Within DFT (r2SCAN), CrMn3Ir12 [P4/mmm] is found to have a 3d orbital population per Cr atom (occupied states) of 5.0, a centroid of the occupied Cr 3d PDOS (E$_{F}$ = 0) of -2.57 eV, a 3d orbital population per Mn atom (occupied states) of 5.6, a centroid of the occupied Mn 3d PDOS (E$_{F}$ = 0) of -2.90 eV, a 5d orbital population per Ir atom (occupied states) of 7.9 and a centroid of the occupied Ir 5d PDOS (E$_{F}$ = 0) of -3.59 eV.
Within DFT (r2SCAN), Sr$_{3}$BiGaO$_{6}$ [P2$_{1}$/c] is found to have a 4p orbital population per Ga atom (occupied states) of 0.7, an occupied Ga 4p band centre relative to the VBM of -3.86 eV, a 2p orbital population per O atom (occupied states) of 5.2 and an occupied O 2p band centre relative to the VBM of -2.35 eV.
Pd5Ag2Zn [I4/mmm] was studied in DFT (r2SCAN), where its 4d orbital population per Pd atom (occupied states) equals 9.4, its centroid of the occupied Pd 4d PDOS (E$_{F}$ = 0) equals -2.31 eV, its 4d orbital population per Ag atom (occupied states) equals 9.8, its centroid of the occupied Ag 4d PDOS (E$_{F}$ = 0) equals -4.45 eV, its 3d orbital population per Zn atom (occupied states) equals 10 and its centroid of the occupied Zn 3d PDOS (E$_{F}$ = 0) equals -7.08 eV.
Ca6Zn5Si [Cmmm] was studied in DFT (r2SCAN), where its 3d orbital population per Zn atom (occupied states) equals 10, its centroid of the occupied Zn 3d PDOS (E$_{F}$ = 0) equals -7.23 eV, its 3p orbital population per Si atom (occupied states) equals 4.2 and its centroid of the occupied Si 3p PDOS (E$_{F}$ = 0) equals -1.63 eV.